First-principles data

Crystal  Symmetry  System  Functional  Result
trigonal CoPt3Cu2  No. 156  ε_biax = -4.5% in the (11-20) plane  revPBE  near-Fermi-level density of states (DOS, window half-width ≈ 0.2 eV) 0.767 states/eV per atom; spin polarisation of the electronic states near the Fermi level -38.62 %; maximum atom-resolved spin moment 1.818 μB
AlWCO  P3m1  on the lattice of AlWCN  r2SCAN meta-GGA  near-Fermi-level density of states (DOS, window half-width ≈ 0.2 eV) 0.515 states/eV per atom; mean Fermi speed 2.593 10⁵ m/s